Relaxed structures from a DFT study of an ordered monolayer of the carboxylic acid C7H6O2 (R-COOH → RCOO* + H*, R = phenyl, H* on a surface anion) on bare Cu2O(111)

They can include metastable forms, forms that only their symmetry keeps from distorting, and reference structures, such as a clean host or a free molecule. Many lattices were held, and may come from another functional. Learned potentials proposed many of the starting structures, and made any amorphous part.

A slab (21 C, 32 Cu, 18 H and 22 O atoms), relaxed in rev-vdW-DF2 with the first 24 atoms held:
93
Lattice="0 10.3618 0 -5.9824 0 0 0 0 36" pbc="T T F"
O -2.482 1.739 1
O -5.474 6.92 1
Cu -1.04 2.603 1.627
Cu -4.031 7.784 1.627
Cu -2.604 0.077 1.687
Cu -3.858 2.662 1.716
Cu -5.595 5.258 1.687
Cu -0.867 7.843 1.716
O -5.477 3.472 2.111
O -2.486 8.653 2.111
Cu -2.011 4.684 2.224
Cu -5.002 9.865 2.224
O -0.15 0.395 3.472
O -3.141 5.576 3.472
Cu -5.933 3.676 3.914
Cu -2.941 8.857 3.914
Cu -4.649 1.229 4.211
Cu -1.657 1.218 4.158
Cu -4.649 6.399 4.158
Cu -1.658 6.41 4.211
Cu -3.211 3.872 4.253
Cu -0.219 9.053 4.253
O -3.14 2.11 4.836
O -0.149 7.291 4.836
O -0.224 3.816 5.788
O -3.219 9.003 5.788
Cu -1.701 4.684 6.543
Cu -0.218 2.115 6.58
Cu -4.721 4.669 6.56
Cu -3.197 7.293 6.57
Cu -4.698 9.865 6.565
Cu -1.728 9.851 6.56
Cu -3.166 2.115 6.662
Cu -0.152 7.234 6.67
O -3.207 5.544 7.248
O -0.225 0.371 7.276
O -3.204 2.114 8.494
O -0.168 7.194 8.501
Cu -3.193 0.293 8.824
Cu -4.749 2.996 8.965
Cu -0.403 0.169 9.124
Cu -1.672 2.942 9.075
Cu -3.223 5.559 9.11
Cu -1.726 8.049 9.08
Cu -4.661 8.092 9.095
Cu -0.168 5.47 9.174
O -3.197 9.026 9.779
O -0.21 3.743 9.9
H -3.006 9.341 10.718
H -0.091 3.54 10.902
O -0.253 10.203 10.947
O -3.225 5.498 10.974
O -1.363 6.791 11.128
C -2.274 6.086 11.639
O -4.064 1.948 11.806
C -1.03 10.046 11.956
O -2.292 10.246 11.956
H -3.395 1.256 12.094
H -4.562 8.928 12.179
O -5.874 3.11 12.36
C -4.894 2.436 12.723
C -2.294 5.874 13.12
H -4.328 5.167 13.174
C -5.041 9.051 13.15
C -0.352 9.589 13.207
H -0.268 6.56 13.35
C -3.44 5.396 13.768
C -1.149 6.178 13.869
H -2.57 1.641 13.96
C -4.64 2.232 14.172
H -3.391 8.22 14.258
C -4.389 8.659 14.317
C -0.995 9.693 14.447
H -2.023 10.051 14.481
C -3.389 1.837 14.656
H -0.641 2.905 14.682
C -5.667 2.552 15.074
C -3.445 5.243 15.154
C -1.149 5.999 15.252
C -5.014 8.824 15.556
C -0.331 9.332 15.617
H -4.342 4.877 15.656
H -0.253 6.239 15.828
C -2.3 5.538 15.897
C -3.172 1.736 16.029
H -2.193 1.425 16.399
C -5.445 2.455 16.444
H -4.492 8.532 16.472
H -0.837 9.433 16.582
C -4.199 2.041 16.924
H -2.306 5.407 16.984
H -0.261 2.717 17.143
H -4.025 1.967 18.001

A slab (21 C, 32 Cu, 18 H and 22 O atoms), relaxed in rev-vdW-DF2 with the first 24 atoms held:
93
Lattice="0 10.3618 0 -5.9824 0 0 0 0 36" pbc="T T F"
O -2.482 1.739 1
O -5.474 6.92 1
Cu -1.04 2.603 1.627
Cu -4.031 7.784 1.627
Cu -2.604 0.077 1.687
Cu -3.858 2.662 1.716
Cu -5.595 5.258 1.687
Cu -0.867 7.843 1.716
O -5.477 3.472 2.111
O -2.486 8.653 2.111
Cu -2.011 4.684 2.224
Cu -5.002 9.865 2.224
O -0.15 0.395 3.472
O -3.141 5.576 3.472
Cu -5.933 3.676 3.914
Cu -2.941 8.857 3.914
Cu -4.649 1.229 4.211
Cu -1.657 1.218 4.158
Cu -4.649 6.399 4.158
Cu -1.658 6.41 4.211
Cu -3.211 3.872 4.253
Cu -0.219 9.053 4.253
O -3.14 2.11 4.836
O -0.149 7.291 4.836
O -0.248 3.803 5.783
O -3.209 9.045 5.783
Cu -4.742 4.667 6.544
Cu -1.722 4.694 6.537
Cu -3.22 7.317 6.525
Cu -4.708 9.896 6.546
Cu -0.217 2.113 6.617
Cu -1.718 9.894 6.568
Cu -3.185 2.163 6.657
Cu -0.229 7.215 6.675
O -3.239 5.574 7.228
O -0.218 0.374 7.338
O -3.251 2.231 8.474
O -0.251 7.186 8.528
Cu -4.646 8.157 8.739
Cu -3.221 0.429 8.83
Cu -0.29 5.384 8.976
Cu -1.76 8.153 8.97
Cu -4.811 3.035 9.089
Cu -1.729 3.043 9.102
Cu -3.316 5.633 9.096
Cu -0.063 0.123 9.196
O -3.237 9.087 9.58
O -0.295 3.812 9.922
H -3.567 9.285 10.618
H -5.425 6.492 10.691
O -3.198 5.742 10.972
O -0.154 10.137 11.038
O -3.851 2.543 11.285
H -0.001 3.556 11.354
O -5.218 6.531 11.669
O -4.08 9.506 11.821
C -3.991 6.065 11.89
C -5.327 9.741 11.951
C -4.479 2.781 12.326
O -5.683 3.358 12.343
H -1.857 8.884 12.563
H -2.074 1.738 12.82
H -1.661 5.129 12.822
C -3.619 5.921 13.302
C -5.899 9.48 13.307
C -1.219 8.985 13.443
C -2.356 5.394 13.621
C -2.638 1.9 13.742
C -3.927 2.447 13.666
H -5.506 6.667 14.061
C -4.529 6.255 14.319
H -4.077 10.026 14.322
C -5.089 9.638 14.441
C -1.689 8.61 14.701
C -4.669 2.659 14.835
H -5.672 3.079 14.755
H -2.693 8.197 14.801
H -1.101 1.135 15.043
C -2.101 1.568 14.983
C -2.014 5.199 14.955
H -1.035 4.784 15.206
C -4.174 6.054 15.649
C -5.58 9.304 15.702
C -0.883 8.77 15.832
C -2.92 5.522 15.968
C -2.847 1.771 16.149
C -4.131 2.316 16.074
H -4.88 6.314 16.441
H -4.948 9.449 16.583
H -1.264 8.482 16.816
H -4.718 2.472 16.984
H -2.65 5.354 17.013
H -2.425 1.495 17.119
